Calculated properties

## amorphous InGaZnO₄ surface with OH at an areal density of 6.9 nm⁻², C atom (in C8H25N4Zr; bonded to 3 H and N; one of 8 alike) of reacted Zr(NMe2)4 (turned into C8H25N4Zr (with H from the slab, on Ga and O)), surface concentration Γ = 0.86 nm⁻²
r²SCAN+rVV10 results
remark: one small patch, and a learned potential made the glass; the surface is metastable, as it has a lower form; other products may be lower
shortest C–H bond length: 1.09 Å
length of the longest carbon–hydrogen bond: 1.10 Å
bonded C–N distance: 1.48 Å
Δz above the uppermost heavy atom of the adsorbate-free surface: 1.1 Å

## hydroxylated monoclinic HfO₂(1̄11) with 2.3 terminal OH, 2.3 bridging OH and 2.3 H₂O per nm², with HCOOH adsorbed, coverage 0.76 per nm², reacted: split into CHO2 (on Hf) and H (on O), 1 O-H bond opened
r²SCAN+rVV10 results
remark: not checked against measurements; other products may be lower
E_ads for reactive adsorption from the gas phase (negative if exothermic): -1.76 eV

## the gas-phase reaction Ru(MeCp)(dmpd) + H2 → Ru(MeCp)H + Hdmpd, dmpd: 2,4-dimethylpentadienyl
CCSD(T)//PBE0-D3(BJ) results
remark: not checked against measurements; the saddle lies below the separated products; oxidative addition wasn't searched
ΔH^‡ at 298 K for one step, referenced to isolated reactants: 198.9 kJ/mol

## reaction CH₃N(CH₂)CH₃* + O* → CH₃N(CH)CH₃* + OH* on the Ru(0001) surface
harmonic transition-state theory on rev-vdW-DF2 results
remark: this method missed its lab check on barriers
log10 of the forward rate constant in s⁻¹ at 200 °C, per site at unit coverages: -1.1
log10 of the forward rate constant in s⁻¹ at 300 °C, per site at unit coverages: 1.4
log10 of the forward rate constant in s⁻¹ at 400 °C, per site at unit coverages: 3.2
300 °C reverse rate constant per site at unit coverages, log10(k/s⁻¹): 5.0

## an isolated pair of neutral Ar and Lu atoms, lowest electronic state found, spin-unrestricted
scalar-relativistic r²SCAN results
difference between the numbers of majority- and minority-spin electrons at 0.7 Å: 1
difference between the numbers of majority- and minority-spin electrons at 0.8 Å: 1
difference between the numbers of majority- and minority-spin electrons at 0.9 Å: 1
difference between the numbers of majority- and minority-spin electrons at 1 Å: 1
difference between the numbers of majority- and minority-spin electrons at 1.1 Å: 3
difference between the numbers of majority- and minority-spin electrons at 1.2 Å: 1

## amorphous Si3N4 with 4.3 NH2 and 4.3 NH per nm², reaction [C4H7O2]* + Hf(NMe2)4 → NMe2* + [C4H7O2]Hf(NMe2)3 (Hf(NMe2)4 = tetrakis(dimethylamido)hafnium) at a full inhibitor layer of butanoic acid (bound by nPrCOOH + NH2* → C4H7O2* + NH3; 4.3 per nm²), less one molecule per cell,, 1.16 nm² cell
rev-vdW-DF2//r²SCAN+rVV10 results
remark: not checked against measurements; its edge-sharing tetrahedra may be unusually reactive; one patch of a glass that a learned potential made; the slab has a lower form
reaction energy with the products still adsorbed, referenced to the separated reactants: -1.13 eV
ΔE_rxn (separated reactants → separated products): -0.38 eV

## Si(CH₃)₂(OC(CH₃)(CHC(CH₃)(O)))* on Mo(110)
rev-vdW-DF2 results
q_ads (Bader): -1.58 e
ΔWF on adsorption, 1.75 nm² per adsorbate: -0.70 eV
harmonic ν_max of the adsorbate: 3037 1/cm

## gaseous PMe2(iPr)⁺, doublet, cation of: isopropyldimethylphosphine
ωB97X-D3(BJ) results
P Hirshfeld charge: 0.46 e
Hirshfeld group charge of each methyl ligand: 0.16 e
net charge on the isopropyl ligand from Hirshfeld population analysis: 0.23 e
Hirshfeld spin density on P: 0.72
Hirshfeld spin on each CH₃ ligand: 0.09
Hirshfeld spin population on the isopropyl ligand: 0.10

## indium-doped zinc blende Al₀.₇₅Sc₀.₂₅N, 2.08 at.% on the cation sublattice, fully relaxed, single Al₃₅Sc₁₂InN₄₈ SQS
r²SCAN+rVV10 results
remark: not checked against measurements
ΔE vs. wurtzite (B4): 99.1 meV per formula unit

## α-cristobalite SiO2(101) with 4.9 single silanols per nm², etch step (*O)3SnF + H2O(g) → (*O)2SnF(OH)···*OH (H2O adding across the Sn-O back bond; Sn in place of the reacting Si atom), 1.63 nm² cell
r²SCAN+rVV10 results
d(Sn–O) of the new bond in the product: 1.96 Å
d(O–H) of the new bond in the product: 0.98 Å

## reaction Ir(CH₂CHCH₂)(CO)₃* + O* → Ir(CO)₃* + CH₂CH(CH₂)O* on the Ir(211) surface
RPBE//rev-vdW-DF2 results
remark: this method puts whole depositions too far uphill
energy of reaction with all species adsorbed separately: -1.22 eV

## amorphous phase of In-Ga-Zn-O with 2:1:1 cation stoichiometry, O atom (bonded to 1 In, 1 Ga and 1 Zn; 2.62 Å from the defect) at an O vacancy holding two H (charge 0; as two H on metals; the missing O was bonded to 2 Ga and 1 Zn; nearest metals Ga at 1.9 Å, Zn at 1.9 Å, Ga at 2.2 Å, Ga at 2.8 Å and In at 3.6 Å)
HSE06 on r²SCAN geometries results
remark: such values missed their lab check; a learned potential made the glass; includes a lasting rearrangement of the glass
C_Q(¹⁷O): 5.26 MHz